Computed values

| formula | space group | case | theory | result |
|---|---|---|---|---|
| Fe2Pt3Al | Cmmm | (010) surface, 5.8 Å film | PBEsol+DMFT | largest long-lived d-shell local moment in the paramagnetic state 2.890 μ_B; largest equal-time local magnetic moment of any d shell 3.011 μ_B |
| SnGeSi4 | P-3m1 | Ga_Sn defect, 1 out of 6 | DFT-PBEsol | D(E) averaged from about 0.4 eV below to about 0.4 eV above EF 0.108 states/eV per atom |
| CoPtNi3Al3 | P4mm | neutral V_Al defect (site 1 of 3), calculated in a cell of 32 atoms | r2SCAN+rVV10 | D(E) averaged from about 0.4 eV below to about 0.4 eV above EF 0.659 states/eV per atom |
| Ba3Sr3Ca8 | P-1 | neutral Ba_Ca defect (next to 4 Ba, 6 Ca and 2 Sr), calculated in a cell of 28 atoms | DFT-r2SCAN | D(E) averaged from about 0.4 eV below to about 0.4 eV above EF 1.284 states/eV per atom |